First-principles data

HSE06 predicts that grandidierite MgAl<sub>3</sub>SiO<sub>6</sub>(BO<sub>3</sub>) has a theoretical band gap E<sub>g</sub> of 6.75 eV. HSE06 gives monoclinic lanthanum yttrium oxide LaY<sub>7</sub>O<sub>12</sub> (space group C2/c) a formation energy of -3.68 eV atom⁻¹. PBEsol gives tetragonal lithium cobalt ruthenium antimonide Li<sub>2</sub>CoRuSb<sub>2</sub> (space group P-4m2) a volume of 17.3 Å3/atom. PBEsol gives tetragonal intermetallic Zr<sub>3</sub>Fe (space group I-42m) a theoretical density of 7.30 g cm⁻³, a ΔE vs. competing phases of 28 meV/atom and a density of states at the Fermi energy of 1.31 per eV per atom. r2SCAN+rVV10 gives cubic Cs<sub>2</sub>LiSbBr<sub>6</sub> (space group Fm-3m) a magnetic moment per atom of 0.00 μB per atom. r2SCAN+rVV10 gives the (010) orthorhombic Ag<sub>2</sub>MnSiSe<sub>4</sub> surface (space group Pmn2<sub>1</sub>) an electron affinity E<sub>ea</sub> calculated with a semilocal XC functional of 4.09 eV and an ionisation potential from a semi-local functional of 5.50 eV. HSEsol gives monoclinic LiBa<sub>24</sub>Sb<sub>6</sub>I<sub>29</sub> (space group C2/m) a volume of 49.7 Å3/atom. r2SCAN gives monoclinic InSiO<sub>2</sub>(AsO<sub>4</sub>) (space group C2) a volume of 13.1 Å3/atom.